Calculated properties

| Crystal | Symmetry | Theory | Specific surface energy [J m⁻²] |
|---|---|---|---|
| (001)-oriented MnCoB surface | Fmmm | r2SCAN | 2.66 |